A Ga atom (bonded to 4 O; 2.89 Å from the defect) at interstitial H (charge -1; as a hydroxyl; nearest metals Ga at 2.4 Å, Ga at 2.5 Å, Zn at 2.8 Å, Ga at 2.9 Å and Ga at 3.1 Å) in amorphous InGaZnO<sub>4</sub> was studied in r2SCAN (remark: not checked against measurements; a learned potential made the glass; metals trap two of the electrons, and in HSE06 such forms are almost never as stable as charge +1; without the cell's charged background, about 0.2 eV higher per unit of positive charge; with the core hole its sign may differ), where its initial-state Ga 1s core-level binding energy shift relative to the Ga average in the defect-free film equals 0.23 eV and its initial-state Ga 1s core-level binding energy shift relative to the same atom in the defect-free structure equals 0.10 eV. gaseous BS (name: boron monosulfide) was studied in ωB97M-V//ωB97X-D3(BJ), where its B-centred 2s character of the orbital holding the additional electron in the structurally relaxed anion equals 45 %, its B-centred 2p character of the orbital holding the additional electron in the structurally relaxed anion equals 34 %, its S-centred 3p character of the orbital holding the additional electron in the structurally relaxed anion equals 12 %, its proportion of the added electron's orbital lying outside the occupied shells of the free atoms at the optimized anion geometry equals 9 % and its √⟨r²⟩ of the excess-electron orbital at the anion's equilibrium structure equals 1.6 Å.